DFT results

With r2SCAN+rVV10, we obtain for BL TaMn2Te3 an interlayer normal stiffness of 53.6 GPa/nm, an interlayer shear force constant per unit area of 16.7 GPa/nm and an interlayer gap between outermost atomic planes of 2.784 angstrom. With r2SCAN+rVV10, we obtain for BL As2Te2Se an interlayer normal stiffness of 39.3 GPa/nm, an interlayer shear force constant per unit area of 12.9 GPa/nm and an interlayer gap between outermost atomic planes of 3.291 angstrom. With r2SCAN+rVV10, we obtain for bilayer Sb2SeS2 an interlayer normal stiffness of 40.7 GPa/nm, an interlayer shear force constant per unit area of 14.5 GPa/nm and an interlayer gap between outermost atomic planes of 2.791 angstrom. With r2SCAN+rVV10, we obtain for BL V2Te3 an interlayer normal stiffness of 48.2 GPa/nm, an interlayer shear force constant per unit area of 13.1 GPa/nm and an interlayer gap between outermost atomic planes of 2.762 angstrom. With r2SCAN+rVV10, we obtain for BL RhBr3 (remark: this method failed a lab check: normal stiffness) an interlayer normal stiffness of 48.8 GPa/nm. With r2SCAN+rVV10, we obtain for BL ZrTeSe4 an interlayer normal stiffness of 50.3 GPa/nm, an interlayer shear force constant per unit area of 14.5 GPa/nm and an interlayer gap between outermost atomic planes of 2.988 angstrom. With r2SCAN+rVV10, we obtain for BL (IO)2SO4 (remark: this method failed a lab check: normal stiffness) an interlayer normal stiffness of 86.4 GPa/nm. Calculations on bilayer Al2Te3 with r2SCAN+rVV10 yield an interlayer normal stiffness of 37.6 GPa/nm, an interlayer shear force constant per unit area of 8.9 GPa/nm and an interlayer gap between outermost atomic planes of 2.913 angstrom. Calculations on BL Nb2AgTe4 with r2SCAN+rVV10 yield an interlayer normal stiffness of 66.1 GPa/nm, an interlayer shear force constant per unit area of 9.7 GPa/nm and an interlayer gap between outermost atomic planes of 3.339 angstrom. With r2SCAN+rVV10, we obtain for BL GeI2 (remark: this method failed a lab check: normal stiffness) an interlayer normal stiffness of 34.9 GPa/nm. Calculations on BL Mn(OH)2 with r2SCAN+rVV10 (remark: this method failed a lab check: normal stiffness) yield an interlayer normal stiffness of 156.2 GPa/nm. Calculations on bilayer Cu3Se2O6Cl2 with r2SCAN+rVV10 (remark: this method failed a lab check: normal stiffness) yield an interlayer normal stiffness of 50.8 GPa/nm.